tetragonal Hf2Pd4Sb4Zr (I-42m) by r²SCAN → specific heat cv at 298 K 0.193 J/g·K
karrooite (MgTi2O5) (Cmcm) by r²SCAN → bandgap at room temperature computed with the r²SCAN functional 2.67 eV [experimental value: band gap 3.6 eV (298 K)]
ZnVO3 (P-1) by r2SCAN+U → one-dimensional r.m.s. amplitude of vibration of zinc atoms at 298 K 0.088 Å, one-dimensional r.m.s. amplitude of vibration of vanadium atoms at 298 K 0.067 Å, one-dimensional r.m.s. amplitude of vibration of oxygen atoms at 298 K 0.080 Å
hexagonal AgRbTe (P63/mmc) by r2SCAN+rVV10 → average self-force constant of Rb 29 N/m, average self-force constant of Ag 53 N/m, average self-force constant of Te 81 N/m
tetragonal HfP2S8 (P-4n2) by r2SCAN+rVV10 (remark: without LO-TO splitting) → maximum zone-center phonon frequency (no LO-TO splitting) 658 cm^-1
monoclinic CuGaSSe (Cc), conduction electrons by r2SCAN+SOC → S at carrier concentration 1e+18 cm⁻³ and T = 900 K -386 μV K⁻¹, S at carrier concentration 1e+19 cm⁻³ and T = 900 K -205 μV K⁻¹, S at carrier concentration 1e+20 cm⁻³ and T = 900 K -80 μV K⁻¹
Y3CuSiSe7 (P63) by r²SCAN → electron Fröhlich coupling constant 1.28, electron-polaron binding energy Eb 33 meV, e⁻ polaron eff. mass 0.87 m0, hole–LO-phonon Fröhlich coupling αh 1.52, binding energy E_pol of a hole polaron 39 meV, m* (hole polaron) 1.2 m0
apatite-type BrO12Sr5V3 by r²SCAN → maximum phonon wavenumber 911 cm^-1, DOS-weighted average phonon frequency ωav 332 cm^-1, Debye temperature from the mean lattice vibrational frequency 637 K, maximum phonon gap 350 cm^-1, zero-point vibrational energy 61.8 meV per atom, specific heat cv at 298 K 0.476 J/g·K
Sr3W2O9 (C2/c), electrons by HSE06+SOC → S at carrier concentration 1e+18 cm⁻³ and T = 600 K -627 μV K⁻¹, S at carrier concentration 1e+19 cm⁻³ and T = 600 K -430 μV K⁻¹, S at carrier concentration 1e+20 cm⁻³ and T = 600 K -241 μV K⁻¹, S at carrier concentration 1e+21 cm⁻³ and T = 600 K -106 μV K⁻¹
triclinic barium pyroborate (P-1) by r²SCAN → maximum phonon wavenumber 1469 cm^-1, zone-center wavenumber νLO of the highest longitudinal mode 1468 cm^-1, DOS-weighted average phonon frequency ωav 471 cm^-1, Debye temperature from the mean lattice vibrational frequency 903 K, maximum phonon gap 207 cm^-1, zero-point vibrational energy 87.5 meV per atom
orthorhombic distrontium silicide by r²SCAN → phonon free energy Fph(50 K) 23 meV per atom, phonon free energy Fph(100 K) 17 meV per atom, phonon free energy Fph(200 K) -9 meV per atom, phonon free energy Fph(298 K) -45 meV per atom, phonon free energy Fph(600 K) -202 meV per atom, phonon free energy Fph(1000 K) -470 meV per atom
monoclinic O12Ru2Y5 (C2/m), at 600 K by r²SCAN → heat-carrier mean free path (median) 31 nm, v_median of heat-carrying phonons 3.5 km/s, median heat-carrier lifetime 6.9 ps
monoclinic Al2BaMg2N4 (Cm) by r²SCAN → optical dielectric constant 5.18, lattice contribution to the static dielectric constant 9.40, RI 2.28, birefringence 0.068, sub-bandgap reflectance 0.152, electronic dipole polarizability 16.0 Å³ per formula unit
monoclinic molybdenum(III) sulfide (P21/m) by r²SCAN → % change in a per 1% change in cell volume 0.39, percent change in lattice parameter b per 1% change in volume 0.26, percent c-axis strain at 1% volumetric strain 0.38
monoclinic Ag2BaGeS2Se2 (C2) by r2SCAN+rVV10 and r2SCAN → most intense Raman peak 245 cm^-1, area % of the strongest Raman peak 30, Raman efficiency dS/dΩ of the most intense line 2200 ×10⁻⁹ per cm per sr, sum of the scattering efficiencies of all Raman lines 7400 ×10⁻⁹ per cm per sr, average electronic dielectric constant 6.55
tetragonal BaN4SrTi2 (P4mm), at 300 K by r²SCAN → heat-carrier mean free path (median) 22 nm, v_median of heat-carrying phonons 2.9 km/s, median heat-carrier lifetime 8.3 ps